Simulation summary

Formula; Space group; System; Method; Remark; Result
NH4(HF)7F; P21/c, #14; -; r²SCAN+rVV10; -; "E_above_hull 1 meV atom⁻¹; cohesion energy 3.37 eV atom⁻¹; mass per unit volume 1.76 g/cm3"
CaYIn2; P4/mmm; -; r²SCAN; -; "C_abs/V of a small sphere in water (400–700 nm) 15 μm²/μm³; C_abs/V of a small sphere in water (700–1350 nm) 5.8 μm²/μm³"
Ca3RuN3; P63/m, #176; -; r²SCAN; With all its spins parallel, the crystal lies 17 meV per spin above this order in r2SCAN, which is far more than in the model. So its spins don't follow the model, and none of these values can be relied on; mean Ru spin magnetic moment including the spin polarization it induces 1.49 μ_B
Ti3PdO; Pm-3m; -; r²SCAN; -; m(Ti) 0.21 μ_B
BaCa5Ag6; Cmmm; -; r²SCAN; -; "Drude plasma energy ħΩ_p 4.51 eV; Fermi velocity vF (rms) 5.36 ×10⁵ m/s; product of resistivity and mean free path 14.0 ×10⁻¹⁶ Ω m²; minimum plasma frequency 4.44 eV; ωp,max 4.58 eV; ρ0λ along the best axis 13.6 ×10⁻¹⁶ Ω m²"
Ca2PtCu3Ga4; P-4m2; -; r²SCAN; -; bulk modulus 86 GPa
NiCu2Ga8; C2/m, #12; -; r²SCAN; -; heat of formation -0.04 eV atom⁻¹
ScCo2Ge2; I4/mmm, #139; -; r²SCAN; -; "reflectivity at 450 nm 44 %; reflectivity at 550 nm 40 %; reflectivity at 633 nm 46 %; reflectivity at 650 nm 46 %"
H5BNCl; Cmc21; -; HSE06; -; "calculated minimum direct energy gap 7.38 eV; calculated band gap with SOC 7.20 eV"
Rb2BaOsO4; I-4, #82; -; r²SCAN shifted to the HSE06 gap; -; "calculated onset energy in excess of the band gap Eg 0.37 eV; direct-transition absorption onset at α = 10 × 10⁴ cm⁻¹ 4.32 eV; optical absorption coefficient for vertical transitions at a wavelength of 589 nm 2.7 per μm; ideal solar cell efficiency for a 0.5 μm thick absorber with direct absorption only 12.0 %"
SrTaNbIr2; I-4m2, #119; -; r²SCAN; -; "C_abs/V of a small sphere in water (400–700 nm) 13 μm²/μm³; C_abs/V of a small sphere in water (700–1350 nm) 7.8 μm²/μm³"
AgInF5; Immm; -; r²SCAN; -; "effective hole mass parallel to a 1.2 mₑ; effective mass of holes in the b direction 39 mₑ"
FrZnF3; Pm-3m, #221; -; r²SCAN; -; CBM effective mass 0.39 mₑ
Tl2CeDySe4; P2/m; -; HSE06; 4f levels left out; calculated minimum direct energy gap 1.99 eV
Gd2W2O7; I41/a, #88; -; r²SCAN+U; -; "E_above_hull 39 meV atom⁻¹; mass per unit volume 9.38 g/cm3"
YFe6Sn6; P6/mmm, #191; -; r²SCAN; -; "PDOS(EF) of yttrium 4d orbitals per eV per atom of Y 0.77; PDOS(EF) of iron 3d orbitals per eV per atom of Fe 0.55; PDOS(EF) of tin 5s orbitals per eV per atom of Sn 0.038; PDOS(EF) of tin 5p orbitals per eV per atom of Sn 0.17"
FeIrAl2; Fm-3m, #225; -; r²SCAN; -; mean Fe spin magnetic moment including the spin polarization it induces 1.01 μ_B
CsClF2; Pnnm, #58; -; r²SCAN; -; "effective mass of holes in the b direction 8.4 mₑ; effective hole mass parallel to a 13 mₑ; hole effective mass along the c axis 14 mₑ"
Sn2BiSb; R-3m, #166; 119Sn Mössbauer resonance; r²SCAN+rVV10; -; δIS (Sn, rel. to CaSnO3 or SnO2) 2.56 mm/s
C13H17ClN4O4; P21, #4; -; r²SCAN+rVV10; -; CBM effective mass 9.60 mₑ
SrNiF4; P21/c, #14; -; r²SCAN+U; -; mean Ni spin magnetic moment including the spin polarization it induces 2 μ_B
Mg2CoV2O8; Cmce; -; r²SCAN+U; -; "B/G ratio 1.85; P-wave velocity VP 7.39 km s⁻¹; transverse sound velocity 4.15 km s⁻¹; average sound velocity 4.62 km s⁻¹; Debye temperature θD 618 K; minimum phonon thermal conductivity 1.8 W/(m K)"
Na2Au2UTe4; C2/m, #12; -; HSE06; -; calculated minimum direct energy gap 0.84 eV
Pd12AuSn3; P4/mmm; -; r²SCAN; -; "⟨q_Bader⟩(Pd) -0.21 e; ⟨q_Bader⟩(Au) -0.19 e; ⟨q_Bader⟩(Sn) 0.89 e"